Rb2SeF6 (space group P-3m1, no. 164); r2SCAN meta-GGA; n(Rb 4p) per atom summed over filled states 6.0; centre of gravity of the occupied Rb 4p states with respect to the top of the valence band -8.47 eV; n(Se 4p) per atom summed over filled states 1.7; centre of gravity of the occupied Se 4p states with respect to the top of the valence band -6.21 eV; n(F 2p) per atom summed over filled states 5.5; centre of gravity of the occupied F 2p states with respect to the top of the valence band -3.23 eV
BaSr5O6 (space group C2/m, no. 12); GW (G0W0@r²SCAN); computed minimum direct band gap 5.22 eV; Z(VBM) 0.76; Z factor at the conduction band edge 0.85; computed fundamental gap including spin–orbit effects 5.20 eV; computed E_g^dir (with SOC) 5.20 eV